Simulation summary

GaSiTi6 (P-6m2) | HSE06 | E_form -0.4 eV/atom
Mg3S2Se (Immm) | PBEsol+D3(BJ) | E_form -1.5 eV/atom
CdHgZn2Se4 (Cm) | r2SCAN | E_form -0.7 eV/atom
ZrTiNb2N4 (Pmm2) | r2SCAN | E_form -1.6 eV/atom
Pt2RhRu (P4/mmm) | rSCAN (remark: doubtful: it includes the strain energy of another functional's geometry) | E_form 0.1 eV/atom
GaInSb2Se2Te4 (Pm) | rVV10 | E_form -0.2 eV/atom
BiF4S4Sb3 (Pm) | r2SCAN+D3(BJ) | E_form -1.3 eV/atom
Cd2SiS4 (I-42m) | SevenNet-0+D3(BJ) (machine-learned potential) | E_form -0.7 eV/atom